According to optB88-vdW//rev-vdW-DF2, the surface dissociation step CCHCHC(ad) → 2 CHC(ad) on ruthenium(10$\bar{1}$5) (remark: the same calculation in rev-vdW-DF2 missed its lab check) has an activation energy (E$_a$) relative to the adsorbed reactant state of 0.84 eV. At the r2SCAN+rVV10 level, a shorted MIM capacitor with a wurtzite Al$_{0.67}$Sc$_{0.33}$N(0001) dielectric and Pt(111) electrodes (sharp-interface monodomain model, 12 cation planes, ordered supercell with zigzag minority-cation chains, Pt (fcc, Fm-3m) strained to the film's in-plane cell) (remark: the same calculation in HSE06 missed its lab check) shows an electron barrier height for polarization directed away from the interface of 1.86 eV, an electron barrier Φ$_e$ at the interface with positive bound polarization charge of 2.19 eV, a Φ$_p$ (P pointing away from the interface) of 1.46 eV and a Φ$_p$ (P pointing toward the interface) of 1.14 eV. According to transition-state theory on r2SCAN+rVV10 with PBEsol's prefactor, a single Pd atom adsorbed on W(211) (remark: this method missed its lab check on barriers; the program warned about an electronic state; the slab's magnetism may be an artefact) has a hop frequency per pathway in the easiest direction at 25 °C of 2.8e+06 s⁻¹, a hop frequency per pathway in the easiest direction at 100 °C of 3.9e+07 s⁻¹, a hop frequency per pathway in the easiest direction at 250 °C of 7.9e+08 s⁻¹ and a hop frequency per pathway in the easiest direction at 400 °C of 4.2e+09 s⁻¹. At the DFT (r2SCAN) level, N$_{Si}$ in beta-Si$_3$N$_4$ (charge +1, Cs symmetry, local vibrational mode: the only one, mostly of atoms other than the defect's N, in a phonon gap) shows a fraction of the mode's kinetic energy on one N atom 1.53 Å from the defect N atom of 0.24, a fraction of the mode's kinetic energy on one N atom 1.51 Å from the defect N atom of 0.18, a fraction of the mode's kinetic energy on one N atom 1.55 Å from the defect N atom of 0.14 and a fraction of the mode's kinetic energy on one N atom 1.54 Å from the defect N atom of 0.13. According to hybrid DFT (HSE06), B$_{Ba}$ in rhombohedral TiBaO$_3$ in R3m (remark: a further charge may be stable; this method missed its lab check) has a q$_{max}$ (stable charge states) of 1 e and a lower end of the stable charge-state range of 0.00 e. According to ωB97M-V//ωB97X-D3(BJ), gaseous CH3CHF2 (name: 1,1-difluoroethane) has an ionization energy without geometry relaxation of 12.48 eV and an IP_ad of 11.54 eV. According to ωB97X-D3(BJ), gaseous MoH3⁻ (quintet, anion of: molybdenum trihydride) has a Hirshfeld charge q(Mo) of -0.15 e, a minimum Hirshfeld atomic charge q(H) of -0.32 e, a most positive hydrogen Hirshfeld atomic charge of -0.27 e, an unpaired spin population on molybdenum from Hirshfeld analysis of 3.87 and a Hirshfeld spin population ρ$_{spin}$ of each H of 0.04. According to rev-vdW-DF2, the CsCl-type NiAl(110) / one sheet of 2H-MoS2 / CsCl-type NiAl(110) junction (bottom-up order, 9:12:9 commensurate surface cells, strain magnitude ≤ 1.7%, twist of 14° then 14° between successive close-packed rows, sheet zigzag rows taken as its close-packed rows) (remark: the same calculation in r2SCAN missed its lab check; an idealized interface) has a work of adhesion (between the 2H-MoS2 and the upper NiAl) of 0.64 J/m². At the rev-vdW-DF2 level, SiH$_4$ adsorbed on Mo(110) already carrying 8.9 Cl adatoms per square nanometre (in-plane cell area 1.12 nm²) (remark: this method missed its lab check on clean surfaces; an adsorbed state may be short-lived; it may split as it lands; it binds differently on the clean surface) shows an adsorption energy relative to that on the clean surface (positive = destabilized) of 2.27 eV. At the DFT (PBEsol) level, polar orthorhombic (Pca21) ZrO2 with Sr on 6.25% of the cation sites and compensating vacancies on 3.12% of the O sites ((111) film at 0% biaxial strain, one quasi-random Zr30Sr2O62 cell) (remark: not checked against measurements) shows a tr(ε^S)/3 (static, relative) of 26.9, a through-thickness static dielectric constant at fixed strain of 28.2, a ⟨ε$_∞$⟩ of 5.36, a static dielectric constant along the long a axis at fixed strain of 23.4, an ε$_{22}$(0), electronic plus ionic, at fixed strain of 27.5 and a static dielectric constant parallel to the polarization axis c at constant strain of 29.7. According to DD-r2SCAN, interstitial O in InGaZnO4 in P2/m (with its cations ordered, in its lowest form at each charge) (remark: not checked against measurements) has a relaxation volume for q = -2, E$_F$ at the VBM of 5.6 Å^3, a relaxation volume (charge state -2, electron reservoir at the CBM) of -1.8 Å^3, a formation energy shift per percent of tensile biaxial (001) strain, q = -2, at E$_F$ = E$_V$ of -284 meV/% and a strain derivative of the defect formation energy under uniaxial tension along [100], charge state -2, Fermi level at the VBM of -53 meV/%. At the DD-RSH-CAM level, C on La's site in hexagonal La2O3 in P-3m1 (remark: a further charge may be stable; this method missed its lab check) shows a q$_{max}$ (stable charge states) of 1 e and a lower end of the stable charge-state range of -1 e. At the optB88-vdW//rev-vdW-DF2 level, an adlayer of tmeda on Si-terminated CoSi2(111) (1.49 nm² cell, tmeda: tetramethylethylenediamine) (remark: not checked against measurements; lies above a mixture of thinner and denser layers in rev-vdW-DF2) shows an integral adsorption energy per adsorbate at 2.0 nm⁻² (negative if bound) of -1.44 eV. At the PBEsol on r2SCAN geometries level, copper impurity atoms dissolved in hexagonal TaN in P$\bar{6}$m2 (rich limits from the elemental reference phases or the onset of spontaneous vacancy formation, neglecting secondary compound phases) (remark: the same calculation in r2SCAN missed its lab check; may not be converged with the cell's size; this route is in doubt) shows a Ta-rich equilibrium activation enthalpy of diffusion via V_N, with its most stable site as the zero of energy of 6.65 eV and a Q (V_N mechanism, equilibrium, N-rich, from the most stable site) of 14.66 eV. According to PBEsol (partly with r2SCAN force constants) + T-matrix and Boltzmann transport, interstitial F in diamond cubic Si in Fd-3m (charge -1, no free-carrier scattering, 1e20 defects/cm³) (remark: the same calculation in r2SCAN missed its lab check on dopants that give free carriers) has a relative reduction in κ$_{ph}$ (300 K) of 33 % and an excess thermal resistivity at 300 K of 3.7 m K/kW. According to optB88-vdW//rev-vdW-DF2, the SiHI$_2$_ads → SiHI_ads + I_ads step on the Ru/Si-terminated surface of CsCl-type RuSi(110) (remark: the same calculation in rev-vdW-DF2 missed its lab check) has an activation energy (E$_a$) relative to the adsorbed reactant state of 0.36 eV. According to PBEsol (partly with r2SCAN force constants) + T-matrix and Boltzmann transport, Hf$_{B}$ in cubic BN (1×10²⁰ cm⁻³ of defects in the +1 charge state, neglecting phonon-carrier scattering) (remark: the same calculation in r2SCAN missed its lab check on dopants that give free carriers; from a small supercell, whose images affect the defect strongly) has a lattice thermal conductivity κ$_L$ at 300 K in the mass-only approximation for defect scattering of 324 W/m-K. According to r2SCAN+rVV10, the reaction Ge2H6(g) → GeH3* + GeH3* (dissociative adsorption) at the two atoms of one dimer (bare Si and bare Si) on otherwise hydrogen-covered Si$_{0.5}$Ge$_{0.5}$(001)-(2×1) surface (A = 2.46 nm² per surface cell) (remark: this method missed its lab check on barriers; a lower path may exist; one random arrangement of the alloy) has an energy barrier measured from the adsorbed state of 0.62 eV, a transition-state energy relative to the separated reactants of 0.11 eV, a reverse barrier height E$_b$,rev of 2.73 eV and an overall barrier height, largest energy difference between any state and a later, higher one of 0.62 eV. At the r2SCAN+rVV10 level, single Li atom on suspended pristine single-layer h-BN, 4% biaxial tension applied (at the top of the penetration barrier) shows a d$_⊥$ from the sheet mid-plane of 0.03 angstrom, a QTAIM charge of Li of 0.81 e, a Hirshfeld moment on Li of 0.05 μB, a net magnetic moment (spin) of 1 μB, a shortest Li–N interatomic distance of 1.61 angstrom and a shortest Li–B interatomic distance of 1.73 angstrom. According to r2SCAN ΔSCF on r2SCAN+rVV10 geometries, a surface O atom (bonded to H and 2 Al; donating an H bond to O; 2.5 Å below the adsorbate-free surface's top heavy atom) beside reacted SiHCl3 (split into Cl2H2OSi (with OH from the slab, with no bond to the surface) and Cl (on Al)) on amorphous Al2O3 with 7.2 OH per nm² (coverage 0.90 per nm²) (remark: its lab check passed, but had no case like this; one small patch, and a learned potential made the glass; the surface is metastable, as it has a lower form; other products may be lower) has an O 1s core-electron binding energy (CEBE) from the adsorbate-free substrate's vacuum level on a scale anchored to one measured line of 537.79 eV, a ΔBE(O 1s) vs. the substrate peak of 1.76 eV, an O 1s CLS in the initial-state approximation, relative to the substrate peak of 1.19 eV and a core-hole screening contribution to the O 1s BE shift relative to the substrate signal of 0.57 eV. At the rev-vdW-DF2 level, the reaction CH3C(C)CH2* → CH3CC* + CH2* on Al-terminated Al3Ta(110) (remark: not checked against measurements) shows a ΔE$_{rxn}$ (species adsorbed separately) of 0.50 eV. At the RPBE level, a single Cu adatom on Co_1ML/Cu(100) (pseudomorphic) (remark: the same calculation in r2SCAN+rVV10 missed its lab check on metal adatoms; the added element's arrangement is assumed) shows an E$_{ads}$ (vs. isolated atom, negative = bound) of -2.938 eV. At the PBE0-D3(BJ)//ωB97X-D3(BJ) level, gas-phase silyl group transfer between WOCl$_4$ and SiHCl$_3$ producing WO(SiCl$_3$)Cl$_3$ and HCl (remark: not checked against measurements) shows an enthalpy of activation at 298 K (singlet pathway, from separated reactants) of 136.1 kJ mol⁻¹. According to PBEsol ΔSCF on r2SCAN+rVV10 geometries, a C atom (in CH3Zn; bonded to 3 H and Zn) of reacted ZnMe2 (split into CH3Zn (on Ir) and CH3 (on Ir)) on (111) surface of iridium with 25% of its fcc hollows occupied by oxygen in a 2×2 superstructure (surface coverage 0.98 nm⁻²) (remark: not checked against measurements; other products may be lower) has a core-level C 1s binding-energy shift (relative to C bonded to 3 H and Zn in gaseous ZnMe2, after adding the adsorbate-free surface's work function) of -1.17 eV. According to RPBE, the Σ3 (111)[1-10] symmetric tilt grain boundary in bcc Ta (remark: the same calculation in r2SCAN missed its lab check; a lower structure may exist; may depend on the cell's size) has a γ$_{GB}$ of 1.240 J m⁻². According to DFT (r2SCAN), a nearest-neighbor Ga$_{Si}$–C$_{i}$ pair in 4H-SiC (4H polytype, charge -1, Cs symmetry, local vibrational mode: the highest of 2, mainly a stretch of C-C) has a proportion of the vibrational mode's kinetic energy localised on the carbon of the defect of 0.49, an E$_{kin}$(atom)/E$_{kin}$(mode) for one C at 1.34 Å from the defect C of 0.49 and an angle between the c axis and the displacement of the defect C atom of 82 °. According to optB88-vdW//rev-vdW-DF2, the reaction SiH$_2$F(a) → SiHF(a) + H(a) on IrSi(011), Si termination, b < a < c axis convention (remark: not checked against measurements) has a ΔE$_{rxn}$ (species adsorbed separately) of -0.26 eV. According to CCSD(T)//PBE0-D3(BJ), the gas-phase reaction LaMeCl2 → LaCl2 + Me (remark: not checked against measurements) has a bond dissociation enthalpy, ΔH_298 of 269.0 kJ mol⁻¹. At the ωB97M-V/SMD//B3LYP-D4 level, the second transition state in the aqueous cleavage of the B-O bond of [B(OH)2F-OSiH3]⁻ (a cluster model of borosilicate glass) by OH⁻ (3 further explicit waters, etchant at 1 mol/L, dissociative path; at this point: B-O forms and 2 H transfers) (remark: continuum solvation is poor at so high a charge) shows an IAO charge on the central B atom of 0.97 e, an IAO charge on the leaving O of -1.05 e and a Wiberg bond order (WBO) of the forming boron–oxygen bond of 0.28. According to TASK on r2SCAN+rVV10 geometries, ferroelectric orthorhombic (Pca2_1) Hf$_{0.5}$Zr$_{0.5}$O$_2$(001) sandwiched between short-circuited Si-terminated CoSi$_2$(001) electrodes (t = 6 cation layers, ordered alloy, fluorite CoSi$_2$ strain-matched to the film, abrupt monodomain model, P = 0 for cubic fluorite) (remark: the same calculation in r2SCAN+rVV10 missed its lab check; the electrode is strained by up to 5.1%; the film is so thin that its interfaces distort its middle; includes any change in the interface's bonding) has a ferroelectric modulation of the electron barrier height (polarisation away from minus towards the electrode) of 0.05 eV. According to PBEsol on HSE06 geometries, Zr$_{Hf}$ in monoclinic HfO$_2$ (charge -1, spin 1/2, about C1 symmetry, nucleus: Hf with 7 O at 2.03 to 2.24 Å, 3.34 Å from the atom with the most spin) has an integrated spin magnetization in the atom's Voronoi volume of 0.055 electrons. According to ωB97M-V//ωB97X-D3(BJ), the gas-phase abstraction Ir(EtCp)(chd) + H → Ir(cyclo[C(CHCH3)CHCHCHCH])(chd) + H2 (chd: 1,3-cyclohexadiene) (remark: this method missed its lab check on transition metals' reaction enthalpies) has a ΔH$_r$(T = 298 K) of -52.3 kJ mol⁻¹, a Δ$_r$G(100 °C, 1 bar) of -63.2 kJ mol⁻¹, a Δ$_r$G(200 °C, 1 bar) of -66.1 kJ mol⁻¹, a Δ$_r$G(300 °C, 1 bar) of -69.1 kJ mol⁻¹ and a Δ$_r$G(400 °C, 1 bar) of -72.2 kJ mol⁻¹.